compound  symmetry  theory  remark  maximum zone-center phonon frequency (no LO-TO splitting) [cm⁻¹]
VRe2  I4/mmm  r2SCAN  without LO-TO splitting  295
PtPdSe4  P2_1/c  r2SCAN+rVV10  without LO-TO splitting  266